Computed values

Within SCAN, NiSn4 (I4/mmm) (+2.4% biaxial strain in the (001) plane) is found to have a DOS near E$_{F}$ (about ±0.2 eV) of 0.495 states/eV per atom. cubic IrMoWTi (F-43m) was studied in rMS-RPBEl, where its DOS near E$_{F}$ (about ±0.2 eV) equals 0.711 states/eV per atom and its average Fermi velocity equals 3.693 10⁵ m/s. Within DFT (r2SCAN), orthorhombic ZnCoHf (Cmcm) (+1.5% uniaxial deformation along [100], cell otherwise fixed) is found to have a DOS near E$_{F}$ (about ±0.2 eV) of 0.494 states/eV per atom, an E$_{strain}$ of 2.458 meV atom⁻¹ and a σ$_{uniaxial}$ (tensile > 0) of 3.562 GPa. Within DFT (r2SCAN), Pb4HgS3Se2 (I4mm) is found to have a DOS near E$_{F}$ (about ±0.2 eV) of 0.047 states/eV per atom. Mg5Ag (R32) was studied in MS0, where its DOS near E$_{F}$ (about ±0.2 eV) equals 0.288 states/eV per atom. Within optB88-vdW, orthorhombic Ru$_{2}$MoW (Pmmm) is found to have a DOS near E$_{F}$ (about ±0.2 eV) of 1.099 states/eV per atom and an average Fermi velocity of 4.686 10⁵ m/s. Within DFT (r2SCAN), cubic PtRu$_{4}$Ti (F-43m) is found to have a DOS near E$_{F}$ (about ±0.2 eV) of 1.562 states/eV per atom. tetragonal AlRh$_{3}$ (I4/mmm) (same cell size and shape as Ag$_{3}$Al) was studied in SCAN, where its DOS near E$_{F}$ (about ±0.2 eV) equals 1.114 states/eV per atom and its average Fermi velocity equals 1.877 10⁵ m/s. Within HISS, monoclinic Ta$_{3}$Nb$_{2}$ (C2/m) is found to have a DOS near E$_{F}$ (about ±0.2 eV) of 0.989 states/eV per atom. Within DFT (PBEsol), Ti2SbP (P63/mmc) (on the lattice of Zr2SbP) is found to have a DOS near E$_{F}$ (about ±0.2 eV) of 0.501 states/eV per atom. tetragonal ZnNiV$_{4}$ (P4/mmm) was studied in DFT (PBEsol), where its DOS near E$_{F}$ (about ±0.2 eV) equals 0.973 states/eV per atom. tetragonal AgPd$_{5}$Si (P4/mmm) was studied in DFT (r2SCAN), where its DOS near E$_{F}$ (about ±0.2 eV) equals 0.367 states/eV per atom. Within PBEsol+SOC, LaAgZn2 (F-43m) (on the lattice of ScAgZn2) is found to have a DOS near E$_{F}$ (about ±0.2 eV) of 0.280 states/eV per atom and an average Fermi velocity of 5.370 10⁵ m/s. hexagonal HfYB$_{4}$ (P6/mmm) was studied in DFT (PBEsol), where its DOS near E$_{F}$ (about ±0.2 eV) equals 0.222 states/eV per atom, its polycrystalline shear modulus in the Voigt-Reuss-Hill approximation equals 207.9 GPa, its VRH-averaged elastic modulus E equals 470.4 GPa, its elastic stiffness constant C$_{11}$ equals 505.8 GPa, its elastic stiffness constant C$_{12}$ equals 47.89 GPa and its elastic stiffness constant C$_{13}$ equals 101.3 GPa. tetragonal GaAu$_{3}$Ba (I4mm) (same cell size and shape as BaAu$_{3}$Si) was studied in DFT (PBEsol), where its DOS near E$_{F}$ (about ±0.2 eV) equals 0.457 states/eV per atom, its Drude ħω_p (rms average over x, y and z) equals 4.576 eV, its ab-plane unscreened plasma frequency equals 4.912 eV, its intraband plasma frequency ω$_{p}$ (E ∥ c) equals 3.817 eV, its ρ$_{0λ}$ averaged over transport directions equals 15.36 10⁻¹⁶ Ω m² and its (ρλ)_ab equals 13.66 10⁻¹⁶ Ω m². tetragonal InZnZrHf (I4/mmm) (under 15 GPa pressure) was studied in r²SCAN+D3(BJ)-ATM, where its DOS near E$_{F}$ (about ±0.2 eV) equals 0.697 states/eV per atom. Within HISS, Zr2Ge (I4/mcm) is found to have a DOS near E$_{F}$ (about ±0.2 eV) of 0.385 states/eV per atom. Within rSCAN, Cu2CdPbSTe3 (Cm) is found to have a DOS near E$_{F}$ (about ±0.2 eV) of 0.226 states/eV per atom. rhombohedral VW$_{3}$C$_{2}$N$_{2}$ (R-3m) (same cell size and shape as Ti$_{3}$VC$_{2}$N$_{2}$) was studied in hybrid DFT (HSE06), where its DOS near E$_{F}$ (about ±0.2 eV) equals 0.452 states/eV per atom. orthorhombic Mn$_{2}$C (Pnnm) was studied in DFT (r2SCAN), where its DOS near E$_{F}$ (about ±0.2 eV) equals 0.444 states/eV per atom, its spin polarization near the Fermi level equals -14.47 % and its maximum local spin moment equals 2.681 μ_B. Within DFT-LDA, Cu3Al2 (I4/mmm) is found to have a DOS near E$_{F}$ (about ±0.2 eV) of 0.238 states/eV per atom. Within DFT-LDA, HgGeSb2 (R-3m) is found to have a DOS near E$_{F}$ (about ±0.2 eV) of 0.485 states/eV per atom and an average Fermi velocity of 10.41 10⁵ m/s. Within DFT (PBEsol), Zr3W2 (I4/mmm) is found to have a DOS near E$_{F}$ (about ±0.2 eV) of 1.517 states/eV per atom, a polycrystalline shear modulus in the Voigt-Reuss-Hill approximation of 36.83 GPa, a VRH-averaged elastic modulus E of 101.3 GPa, an elastic stiffness constant C$_{11}$ of 197.0 GPa, an elastic stiffness constant C$_{12}$ of 120.8 GPa and an elastic stiffness constant C$_{13}$ of 102.4 GPa. tetragonal Cu$_{4}$Zn$_{5}$ (I4/mmm) (under 12 GPa pressure) was studied in DFT (PBEsol), where its DOS near E$_{F}$ (about ±0.2 eV) equals 0.210 states/eV per atom.